Calculated properties

When MgSc$_{2}$O$_{4}$ (space group Fd$\bar{3}$m) is calculated with an optimally tuned hybrid, the theoretical band-gap energy is 6.8 eV.